First-principles data

unimolecular rate theory on CCSD(T)//PBE0-D3(BJ) run on gaseous Ni(PF3)4, 10 Pa in 100 Pa of N2 (remark: the same calculation in ωB97M-V missed its lab check on main-group rates) finished: log k upper limit (base 10, k in s⁻¹) for total one-step unimolecular decomposition at 100 °C = -2.4, log k upper limit (base 10, k in s⁻¹) for total one-step unimolecular decomposition at 200 °C = 2.4, log k upper limit (base 10, k in s⁻¹) for total one-step unimolecular decomposition at 300 °C = 5.4, T at which k_uni,max = 0.01 s⁻¹ (upper bound, all one-step unimolecular decomposition channels) = 105 °C
unimolecular rate theory on CCSD(T)//PBE0-D3(BJ) run on gaseous O3, 10 Pa in 100 Pa of N2 (remark: the same calculation in ωB97M-V missed its lab check on main-group rates; the program warned about an electronic state) finished: log k upper limit (base 10, k in s⁻¹) for total one-step unimolecular decomposition at 100 °C = -4.2, log k upper limit (base 10, k in s⁻¹) for total one-step unimolecular decomposition at 200 °C = -1.6, log k upper limit (base 10, k in s⁻¹) for total one-step unimolecular decomposition at 300 °C = 0.1, log k upper limit (base 10, k in s⁻¹) for total one-step unimolecular decomposition at 400 °C = 1.3, T at which k_uni,max = 0.01 s⁻¹ (upper bound, all one-step unimolecular decomposition channels) = 180 °C